First-principles data

## tetragonal YSeF (yttrium selenide fluoride) [#129], neutral Se-site vacancy, 24 atoms per supercell, pure elements as reference
SevenNet-l3i5 (machine-learned potential) results
defect formation energy: 3.70 eV